Computed values

Compound  Symmetry  System  Theory  Remark  Mean electron effective mass [electron masses]
LuLaH2O2S2  Pm  -  LAK  -  1.87
Cs2SeI6  Fm-3m  -  optB88-vdW  -  0.26
C2Cl2FNS  P212121  +3.6% biaxial strain in the (001) plane, other dimensions held  r2SCAN+rVV10  -  2.68
Cs2InBiI6  R-3  -  r2SCAN  -  0.17
ZnCd2Se2Te  I-4m2  -  PBEsol  -  0.06
BeNaSb  P4/nmm  on the lattice of NaBeAs  HSE06  doubtful: two programs disagree under PBEsol  0.43
Ta2Sr3O8  R-3m  +2% uniaxial strain along [1-100]  r2SCAN  doubtful: the cells may differ in a second way, such as a distortion that only some of them made, so their differences needn't come from the stated change  0.44
GaSnTlF6  P3  -  LDA  -  0.70
SnGe2SiSe8  P-4  -  PBEsol  -  0.78
ZrAg2Rb2Se4  C222  -  r2SCAN  -  0.38
Bi2PdRuHf2  I-42d  -  HLE16  doubtful: the gap is so narrow that the bands may be inverted  0.09
rocksalt calcium sulfide  Fm-3m  -  LDA  -  0.41
karrooite (magnesium dititanate)  -  +1.6% biaxial strain in the (010) plane, other dimensions held  r2SCAN  doubtful  1.87
CF2OS  P21/c  -0.75% biaxial strain in the (010) plane  r2SCAN+rVV10  -  3.12
Nb3TeI7  P3m1  +1.6% uniaxial strain along [11-20], other dimensions held  rev-vdW-DF2  -  0.85
Pb6CdS7  I4/mmm  -  PBEsol  -  0.26
post-perovskite magnesium metagermanate  -  +0.5% biaxial strain in the (001) plane  r2SCAN  -  0.31
CH4N2O  P21212  -  TASK  -  3.57
LiLu2RuO6  C2/m  -  AK13  doubtful  2.28
BaSrGe4O6  Amm2  -  r2SCAN  -  0.34
C7H3F2As  P21/m  -  AK13  -  5.01
K4Cs2I5Br  Amm2  -  PBEsol+D3(BJ)  -  0.36
Ge2ZnO3  P21/m  on the lattice of Sn2ZnO3  r2SCAN+rVV10  -  0.78
C2F6Hg2O6S2  P-1  at 1.5 GPa  optB88-vdW  doubtful  6.30